Simulation summary

r2SCAN+rVV10 gives the SnGe7Te8 (11-20) surface (space group No. 160) (terminated by a half-occupied layer of Ge4Te4, with SnGe3Te4 beneath) a shift of the outer Te atoms toward the vacuum, relative to the slab midplane of 0.00 Å and a shift of the outer Ge atoms toward the vacuum, relative to the slab midplane of -0.36 Å.
r2SCAN+U gives the Sr2La2Cr3MoO12 (001) surface (space group No. 12) (terminated by a half-occupied layer of Cr, with O beneath) a shift of the outer Cr atoms toward the vacuum, relative to the slab midplane of -0.42 Å.
r2SCAN+rVV10 predicts that the Cs2PdBi2 (130) surface (space group No. 63) (Cs-terminated, with a half-occupied layer of Bi and Cs beneath) has a shift of the outer Cs atoms toward the vacuum, relative to the slab midplane of 0.29 Å.
r²SCAN gives the (201) surface of Li2MgBr4 (space group Cmmm) (ending in Li2MgBr4 over Li2MgBr4) a shift of the outer Mg atoms toward the vacuum, relative to the slab midplane of -0.24 Å and a shift of the outer Li atoms toward the vacuum, relative to the slab midplane of -0.16 Å.
r²SCAN predicts that the (10-11) surface plane of potassium hexahydroxoplumbate(IV) (space group No. 148) (H-terminated, with O beneath) has a shift of the outer H atoms toward the vacuum, relative to the slab midplane of 0.12 Å.
r²SCAN predicts that the TiAuIn (110) surface (space group No. 216) (TiAuIn-terminated, with TiAuIn beneath) has a shift of the outer Ti atoms toward the vacuum, relative to the slab midplane of -0.12 Å, a shift of the outer Au atoms toward the vacuum, relative to the slab midplane of -0.06 Å and a shift of the outer In atoms toward the vacuum, relative to the slab midplane of 0.01 Å.
r²SCAN gives the (001) surface of LaNiRuB2 (space group I-4m2) (ending in half a plane of La over B) a shift of the outer La atoms toward the vacuum, relative to the slab midplane of -0.35 Å.
r²SCAN predicts that the K3(CO3)F (0001) surface (space group No. 167) (terminated by a half-occupied layer of F, with K3CO3 beneath) has a shift of the outer F atoms toward the vacuum, relative to the slab midplane of -0.21 Å.
r²SCAN predicts that the tantalum monohydride (111) surface (space group No. 66) (H-terminated, with 2 Ta beneath) has a shift of the outer H atoms toward the vacuum, relative to the slab midplane of 0.13 Å.
r²SCAN gives the (100) surface of MgS (space group F-43m) (ending in half a plane of Mg over S) a shift of the outer Mg atoms toward the vacuum, relative to the slab midplane of -0.94 Å.
r2SCAN+rVV10 gives the beryllium hypophosphite (104) surface (space group No. 92) (H-terminated, with H4O beneath) a shift of the outer H atoms toward the vacuum, relative to the slab midplane of -0.15 Å.
r2SCAN+rVV10 predicts that the Ba4Fe3Se10 (010) surface (space group No. 14) (Se-terminated, with a half-occupied layer of Fe, Se, Se, Ba, Ba and Fe beneath) has a shift of the outer Se atoms toward the vacuum, relative to the slab midplane of -0.12 Å.